DFT results

SCAN run on Ge1 O4 Si1 (Cmmm, orthorhombic), Sb substituting for Ge, 1 in 4 (remark: doubtful: it includes the strain energy of another functional's geometry) finished: ΔE_sub = 4.04 eV
PET-OMat-S (machine-learned potential) run on (10-10)-oriented Co3 Fe3 Ni1 Pd2 surface (P31m, trigonal), 15.4 Å film finished: surface energy γ = 1.90 J m⁻²
PBEsol run on Ag2 Gd1 Li1 (P4/mmm, tetragonal) finished: theoretical density = 7.639 g/cm^3, mean nearest-neighbour distance = 2.995 Å, average nearest-neighbor distance around Gd (CN = 8) = 2.995 Å, average nearest-neighbor distance around Li (CN = 8) = 2.995 Å
PET-OMat-S+D3(BJ) (machine-learned potential) run on Cd4 S1 Se2 Te1 (Pm, monoclinic) finished: formation energy from the elements = -0.52 eV per atom